r²SCAN run on ZnCd3Hg6S4Te6 in Pm finished: mean atomic volume = 31 A^3/atom
r²SCAN run on IrPd₂AgO₆ in R3 finished: elastic stiffness coefficient c33 = 165.2 GPa, elastic stiffness coefficient c44 = 11.18 GPa, Hill-averaged Poisson ratio = 0.436, longitudinal sound speed in the polycrystalline material = 4.682 km/s, shear sound speed (polycrystalline) = 1.572 km/s, Debye temperature (elastic) = 234.1 K
optB88-vdW run on La₃NiAlS₇ in P6₃, substitutional As on the S site (site 3 of 3), 1 in every 28 substituted (remark: not the ground state; doubtful: the moment doesn't fit the electron count, so bands are partly filled on this k-mesh) finished: total spin magnetic moment of the cell = 8.128 μ_B, maximum site-projected spin moment = 1.182 μ_B
r2SCAN+D3(BJ)-ATM run on Hf₂PtSi₂ in P4/mbm, neutral Pt on the Hf site, supercell of 40 atoms finished: near-Fermi-level density of states (DOS, window half-width ≈ 0.4 eV) = 0.337 states/eV per atom
HSE run on Rb₂CoS₂ in Ibam, substitutional P on the S site, 12.5% P substitution (remark: not the ground state) finished: total spin magnetic moment of the cell = 11 μ_B, maximum site-projected spin moment = 2.466 μ_B
DFT-LDA run on SnGe₂(101) surface in I4₁/amd, H-passivated thin film, t = 8.2 Å finished: ionization potential = 4.5 eV
r²SCAN run on BeHg₃Te₄ in Amm2, substitutional Br on the Te site (next to 1 Be and 3 Hg), 1 in every 16 substituted finished: substitution energy = -0.2 eV
r2SCAN+D3(BJ)-ATM run on Sr₂Rh₃Pt in R-3m finished: near-Fermi-level density of states (DOS, window half-width ≈ 0.4 eV) = 0.815 states/eV per atom
r²SCAN run on ordered BeSnP₀.₅As₁.₅ in C2 finished: formation enthalpy = -0.3 eV/atom
r²SCAN run on Ti₂RuSi₂, (100)-cut slab, roughly 9 angstroms thick, using the ordered phase's crystallographic axes finished: work function = 4.3 eV
SCAN run on Zn3CdSTe3 in R3m finished: computed band-gap energy = 1.1 eV
GGA-PBEsol run on LaAg₂Al₂ in Fmmm finished: near-Fermi-level density of states (DOS, window half-width ≈ 0.4 eV) = 0.596 states/eV per atom
MACE-MPA-0 (machine-learned potential) run on YLu₃Sc₄In₂N₁₀ in C2 finished: incompressibility = 183 GPa
HSE run on Pt₃GeBi₅, (10-10)-cut slab, ~11 Å thick, indexed on the ordered crystal's axes, outermost Bi replaced by Sb finished: computed band-gap energy = 0.0 eV
DFT-LDA run on ordered ScZrFeSi₁.₅Ge₀.₅ in Cm (remark: doubtful: it includes the strain energy of another functional's geometry) finished: formation enthalpy = -0.9 eV/atom
r²SCAN run on V6IrAl in Pm-3, neutral Ir-on-Al antisite, 32-atom cell finished: avg. 1NN radial relaxation around the defect (+ outward, − inward) = -0.007 Å, largest displacement magnitude among host-lattice atoms = 0.012 Å
HSE run on ordered Cd₀.₆Zn₀.₄Se₀.₂Te₀.₈(010) surface in Imm2, film thickness 6.6 Å finished: computed band-gap energy = 2.0 eV
GGA-PBEsol run on TiTaNbRu₃ in P4mm, substitutional Mn on the Ta site, 1 in every 4 substituted finished: near-Fermi-level density of states (DOS, window half-width ≈ 0.4 eV) = 0.723 states/eV per atom, spin polarisation near the Fermi level = 1.63 %, total spin magnetic moment of the cell = 4.903 μ_B, maximum site-projected spin moment = 3.696 μ_B
r²SCAN run on Ba4Ni in Fdd2, neutral Ni vacancy, 30-atom cell, Ni-rich finished: defect formation enthalpy ΔHf = -0.1 eV
r²SCAN run on Ca₄Ag₂ZnGa(11-20) surface in R-3m, film thickness 12.8 Å finished: surface energy per unit area = 0.7 J m-2
GGA-PBEsol run on ScZr₄N in P-1, neutral H interstitial defect, supercell of 36 atoms finished: near-Fermi-level density of states (DOS, window half-width ≈ 0.4 eV) = 0.931 states/eV per atom
GGA-PBEsol run on Sr₄YSe₅ in I4/m, substitutional Te on the Se site (next to 4 Sr and 2 Y), 1 in every 15 substituted finished: substitution energy = 0.9 eV
GGA-PBEsol run on CaIrSn(10-10) surface in P-62m, film thickness 18.6 Å finished: work function = 3.0 eV
PET-OMat-S (machine-learned potential) run on HfNiAl(10-10) surface in P-62m, film thickness 5.9 Å finished: surface energy per unit area = 2.1 J m-2
GGA-PBEsol run on Ta3AsP2 in P-6m2 finished: near-Fermi-level density of states (DOS, window half-width ≈ 0.4 eV) = 0.188 states/eV per atom
r²SCAN run on ScGeSbTe4 in Cm, neutral Sc vacancy (site 2 of 2), 42-atom cell finished: avg. 1NN radial relaxation around the defect (+ outward, − inward) = 0.003 Å, largest displacement magnitude among host-lattice atoms = 0.766 Å
PBEsol+DMFT run on bcc Fe in Im-3m finished: largest persistent d-electron local moment in the paramagnet = 1.921 μ_B, highest instantaneous on-site magnetic moment of the d electrons = 2.429 μ_B
HSE run on Mg₂Ag₃In in P-3m1 (remark: doubtful: it includes the strain energy of another functional's geometry) finished: formation enthalpy = -0.2 eV/atom
r²SCAN run on CaNb₂O₆(010) surface in C2/m, film thickness 7.6 Å finished: surface energy per unit area = 0.9 J m-2
EAM (force field) run on Pt₄Au₅ in I4/mmm finished: mean atomic volume = 17 A^3/atom
HSE run on BaAg₂HfSe₄(010) surface in I222, film thickness 11.4 Å finished: ionization potential = 6.1 eV
HISS run on ordered GaAs₀.₅Sb₀.₅(100) surface in Pmn2₁, film thickness 10.4 Å finished: electron affinity = 3.9 eV